Computed values

Q: What does optB88-vdW//r²SCAN+rVV10 give for the reaction OctPO3H2 → C8H18O3P* + H* (by O-H scission; OctPO3H2 = octylphosphonic acid) on clean Ru(0001) (surface cell area 1.57 nm²) (remark: not checked against measurements)?
A: The reaction energy with the products still adsorbed, referenced to the separated reactants is -2.87 eV.

Task: estimate the DD-PBE0 on HSE06 geometries result for P on Ga's site in zinc-blende GaAs (F-43m) (charge +1, spin 1/2, about C3v symmetry, nucleus: As with 4 Ga at 2.45 Å, 7.99 Å from the atom with the most spin, mean of 6 alike) (remark: rough, as it's sensitive to the k-mesh; the isotropic part lacks core polarization).
Answer: ⁷⁵As isotropic hyperfine coupling constant a_iso 22.5 MHz and b(⁷⁵As) (anisotropic hf term, A∥ = a + 2b) 0.52 MHz